{"compound": "Ga3P2As", "space_group": "Imm2", "system": "(100) surface, 7.8 Å film", "method": "PBEsol", "average nearest-neighbor distance ⟨dNN⟩ [angstrom]": 2.350, "slab thickness d between the centres of the outermost atoms [angstrom]": 6.469, "min. internuclear distance [angstrom]": 2.324}
{"compound": "delafossite CuInO2", "space_group": "R-3m", "system": "(10-10) surface, 3.9 Å film", "method": "PBE", "average nearest-neighbor distance ⟨dNN⟩ [angstrom]": 1.876, "slab thickness d between the centres of the outermost atoms [angstrom]": 2.873, "min. internuclear distance [angstrom]": 1.735}